Calculated properties

With OFR2, we obtain for Fe8Al (space group I4/mmm) a volume of 11 Å^3/atom.

Calculations on monoclinic CeTeO5 (space group No. 15) with DFT-HSE06 yield a calculated Eg of 3.0 eV.

Calculations on an arsenic antisite on the tin site in tetragonal SnBe2SiAs4 (space group No. 82) with the study of a defect (r²SCAN, against HSE06's band edges) yield a mid-gap defect formation energy in the most favourable chemical-potential limit of 0.76 eV and a ΔHf of the defect at EF = E_VBM + Eg/2 on its energetically preferred site, in its most favorable growth limit of 0.76 eV.

Calculations on orthorhombic Cu11Ca3 (space group No. 71) with r²SCAN+rVV10 yield a D_calc of 6.03 g/cm3, a decomposition energy ΔEd (compound minus competing phases) of 66 meV per atom, a cohesive energy (E_coh) of 3.75 eV/atom and a density of states at the Fermi energy of 0.36 per eV per atom.

With r²SCAN+rVV10, we obtain for the (210) facet of cubic IrMoTi2 (space group No. 225) a surface energy of 3.2 J/m^2.

Calculations on orthorhombic CuGeAsTe (space group No. 31) with r²SCAN+rVV10 yield a bulk modulus K of 66 GPa.

With r²SCAN, from the Fermi surface, we obtain for orthorhombic GaCoDy (space group No. 62) a mean plasma frequency of 2.35 eV.

With r²SCANh, we obtain for triclinic Ga16Cu15AgTe16S16 (space group No. 1) a magnetic moment of 0.0 μ_B/atom.

Calculations on tetragonal PdThSi (space group No. 109) with DFT-r2SCAN yield a modulus of rigidity (G) of 35 GPa and a Young's modulus E of 97 GPa.

Calculations on orthorhombic Ta2Bi2BaO9 (space group No. 36) with DFT-r2SCAN yield an E_f of -2.6 eV/atom.

Calculations on cubic GaCo4CuO8 (space group No. 216) with DFT-r2SCAN yield a magnetic moment of 0.0 μ_B/atom.

With r²SCAN+rVV10, we obtain for tetragonal BiTl2As (space group No. 122) a magnetic moment of 0.0 μ_B/atom.